Simulation summary

Calculations on SrTiO3 (Pm-3m) (cubic perovskite structure, in tension along [111], other stresses relaxed) with r2SCAN meta-GGA (remark: in r2SCAN the structure is unstable, or nearly so, even before it's strained; run without spin, though a magnetic state lies lower at the highest stress) yield a distance between the Sr-O neighbours that the load stretches most (at 42.5% tensile strain) of 3.552 Å, a distance between the Sr-O neighbours that the load stretches most (at 45% tensile strain) of 3.602 Å, a distance between the Sr-O neighbours that the load stretches most (at 47.5% tensile strain) of 3.653 Å, a distance between the Sr-O neighbours that the load stretches most (at 50% tensile strain) of 3.703 Å, a distance between the Sr-O neighbours that the load stretches most (at 52.5% tensile strain) of 3.753 Å and a distance between the Sr-O neighbours that the load stretches most (at 55% tensile strain) of 3.804 Å.